Simulation summary

Crystal	Case	Theory	Remark	²⁹Si Fermi contact term [MHz]	b(²⁹Si) (A∥ = a + 2b) [MHz]
diamond cubic silicon	V(Si)–V(Si) center, charge -1, spin 1/2, about Cs symmetry, nucleus: Si with 4 Si at 2.36 to 2.40 Å, 4.32 Å from the atom with the most spin, mean of 2 alike	r2SCAN on HSE06 geometries	the ground state is unsure; may not be the lowest state of this charge; may be spin-contaminated; not the lowest state that a search found; the isotropic part lacks core polarization	-27.8	-3.94